{"compound": "ordered ScTe0.5S0.5", "space_group": "R-3m, no. 166", "method": "PET-OMat-S (machine-learned potential)", "wavenumber of the lowest-lying optical phonon at the Brillouin zone centre (negative if imaginary) [1/cm]": 125.7}
{"compound": "Ta3Mo5", "space_group": "P4/mmm", "method": "PET-OMAD-S (machine-learned potential)", "elastic stiffness c44 [GPa]": 67.51, "ν (Hill average)": 0.343, "polycrystalline P-wave velocity [km s⁻¹]": 5.058, "v_t (polycrystal) [km s⁻¹]": 2.470, "Debye characteristic temperature from elastic data [K]": 327.2}
{"compound": "Ba3C3N3Rh", "space_group": "P6_3/m, no. 176", "system": "uniaxial strain ε = +1.6% along [11-20]", "method": "HSE06", "calculated band-gap energy [eV]": 1.0}
{"compound": "Fe4TaV", "space_group": "F-43m, no. 216", "method": "SCAN", "remark": "doubtful: it includes the strain energy of another functional's geometry", "ΔE_f [eV atom⁻¹]": 0.0}